DFT results

monoclinic HfO2 in P21/c, Sc on Hf's site next to interstitial Li, charge +1, spin 1/2, about C1 symmetry, nucleus: Hf with 7 O at 2.04 to 2.21 Å, 2.21 Å from the atom with the most spin / DD-PBE0 on HSE06 geometries / net unpaired spin inside the atomic Voronoi polyhedron -0.011 electrons
monoclinic ZrO2 in P21/c, Cl on O's site next to a vacancy of O, charge +2, spin 1/2, on the O site with 3 Zr at a mean 2.09 Å and the O site with 3 Zr at a mean 2.09 Å, about C1 symmetry, nucleus: Zr with 6 O at 2.03 to 2.29 Å and 1 Cl at 2.55 Å, 6.07 Å from the atom with the most spin / PBEsol on HSE06 geometries / net unpaired spin inside the atomic Voronoi polyhedron 0.017 electrons
4H-silicon carbide, defect pair of Cl incorporated on the C sublattice and Ga incorporated on the Si sublattice (Cl_C–Ga_Si), 4H polytype, charge -1, spin 1/2, on the hexagonal site of C and the hexagonal site of Si, about C1 symmetry, nucleus: Si with 4 C at 1.89 Å and 1 Si at 2.63 Å, 2.63 Å from the atom with the most spin / PBEsol on HSE06 geometries / net unpaired spin inside the atomic Voronoi polyhedron 0.052 electrons
zircon (ZrSiO4), defect pair of an O vacancy and a Si vacancy (V_O–V_Si), charge -3, spin 1/2, about Cs symmetry, nucleus: Zr with 7 O at 2.14 to 2.30 Å, with the most spin / r2SCAN on HSE06 geometries / net unpaired spin inside the atomic Voronoi polyhedron 0.493 electrons
zinc-blende GaAs in F-43m, Te on As's site next to a vacancy of Ga, charge -1, spin 1/2, about Cs symmetry, nucleus: As with 4 Ga at 2.45 to 2.47 Å, 4.05 Å from the atom with the most spin / PBEsol on HSE06 geometries (remark: sensitive to the k-mesh) / net unpaired spin inside the atomic Voronoi polyhedron 0.034 electrons
hexagonal lanthanum oxide, defect pair of Hf incorporated on the La sublattice and an O vacancy (Hf_La–V_O), charge 0, spin 1/2, on the O site with 4 La at a mean 2.39 Å, about Cs symmetry, nucleus: La with 7 O at 2.37 to 2.78 Å, 3.86 Å from the atom with the most spin / r2SCAN on HSE06 geometries (remark: this charge is never the stable one) / net unpaired spin inside the atomic Voronoi polyhedron 0.043 electrons
wurtzite gallium nitride, defect pair of Al incorporated on the Ga sublattice and Fe incorporated on the Ga sublattice (Al_Ga–Fe_Ga), charge 0, spin 5/2, about C1 symmetry, nucleus: Fe with 4 N at 1.96 to 1.97 Å, part of the defect and with the most spin / PBEsol on HSE06 geometries / net unpaired spin inside the atomic Voronoi polyhedron 3.830 electrons
ordered Hf0.5Zr0.5O2 in Pc, no. 7, defect pair of La incorporated on the Zr sublattice and Ti incorporated on the Hf sublattice (La_Zr–Ti_Hf), polar orthorhombic phase, Hf and Zr in alternate (001) planes, charge -2, spin 1/2, about C1 symmetry, nucleus: Zr with 7 O at 2.05 to 2.26 Å, 3.47 Å from the atom with the most spin / HSE06 / net unpaired spin inside the atomic Voronoi polyhedron 0.000 electrons